Within RPA@r²SCAN, Ti2InN MAX phase (remark: doubtful: it includes the strain energy of another functional's geometry) is found to have an enthalpy of formation of -1.09 eV/atom.
RhPdAs (No. 129) was studied in DFT-LDA, where its V/N equals 14.9 Å3/atom.
Y2ScIrAl3Sn2 (Amm2) was studied in vdW-DF, where its near-Fermi-level density of states (DOS, window half-width ≈ 0.2 eV) equals 0.277 states/eV per atom.
Zr2Ta3Cr (No. 166) (-1.2% uniaxial strain along [1-100]) was studied in r2SCAN meta-GGA, where its calculated band gap equals 0.00 eV.